Simulation summary

Crystal  Symmetry  System  Theory  Result
Li4SrSb2  R-3m, #166  -  hybrid DFT (HSE06)  lowest zone-centre optic mode frequency (negative when imaginary) 65.47 cm⁻¹
AlPdNiIn  F-43m, #216  -  DFT (PBEsol)  lowest zone-centre optic mode frequency (negative when imaginary) 118.7 cm⁻¹; electronic mean free path ℓ at 300 K 9.549 nm
K2TlInO4  P2/m  -  MACE-MPA-0+D3(BJ) (machine-learned potential)  lowest zone-centre optic mode frequency (negative when imaginary) 86.45 cm⁻¹
sphalerite-type cadmium selenide  -  +1.5% uniaxial deformation along [110]  DFT (r2SCAN)  lowest zone-centre optic mode frequency (negative when imaginary) 160.0 cm⁻¹